Simulation summary

## Cu monovacancy on the mixed Al–Cu termination of C2/m CuAl(20-1), ideal cut, cell with β = 125°
RPBE results
remark: not checked against measurements; a lower form of the defect may exist; another, rearranged cut of this plane is lower; this ideal face wouldn't be stable in equilibrium
effective formation energy for the stoichiometric composition of the bulk at 300 °C, relative to that bulk: 0.25 eV

## aluminum adatom on the aluminum-terminated (101) face of Al$_4$Ca (I4/mmm), most stable bulk-truncated termination
DFT-PBEsol results
remark: not checked against measurements; this ideal face wouldn't be stable in equilibrium
effective formation energy for the stoichiometric composition of the bulk at 300 °C, relative to that bulk: -0.28 eV

## single Ru vacancy at the mixed Al/Ru-terminated Ru$_2$Al$_3$(103) surface (Os$_2$Al$_3$ type), most stable bulk-truncated termination
DFT-PBEsol results
remark: not checked against measurements; uses lower magnetic states in which it wasn't relaxed
effective formation energy for the stoichiometric composition of the bulk at 300 °C, relative to that bulk: 0.19 eV

## the Ti adatom on Si/Ti-terminated FeB-type TiSi(010), ideal cut
DFT-r2SCAN results
remark: not checked against measurements; its lowest form is Ti on Si's site plus Si adatom; uses lower magnetic states in which it wasn't relaxed; this ideal face wouldn't be stable in equilibrium
effective formation energy for the stoichiometric composition of the bulk at 300 °C, relative to that bulk: 1.00 eV

## the Pd adatom on Pd-terminated Fe2P-type Pd2Si(10-11), ideal cut, lowest-energy termination
DFT-r2SCAN results
remark: not checked against measurements; the crystal distorts easily, so it may depend on the cell
effective formation energy for the stoichiometric composition of the bulk at 300 °C, relative to that bulk: 0.16 eV

## scandium vacancy on the (100) surface of AuCu3-type Al$_3$Sc with mixed Al/Sc termination, most stable bulk-truncated termination
DFT-r2SCAN results
remark: not checked against measurements; uses lower magnetic states in which it wasn't relaxed
effective formation energy for the stoichiometric composition of the bulk at 300 °C, relative to that bulk: 0.56 eV

## Hf atom adsorbed on Si-terminated C49-HfSi$_2$(021), ideal truncation of the bulk crystal
DFT-PBEsol results
remark: not checked against measurements; another, rearranged cut of this plane is lower; this ideal face wouldn't be stable in equilibrium
effective formation energy for the stoichiometric composition of the bulk at 300 °C, relative to that bulk: 1.90 eV

## Ni vacancy on Ni/Si-terminated δ-Ni2Si(101), most stable bulk-truncated termination
DFT-r2SCAN results
remark: not checked against measurements
effective formation energy for the stoichiometric composition of the bulk at 300 °C, relative to that bulk: 0.35 eV